First-principles data

Pt₃Ti₂S₅Se₅ (Cm, #8), 2D form, 1 layer by HISS → theoretical direct band gap 1.640 eV
Sc₃GeN (P4/mbm, #127), (101) face, 3.5 Å film by HSE12+SOC → theoretical direct band gap 0.563 eV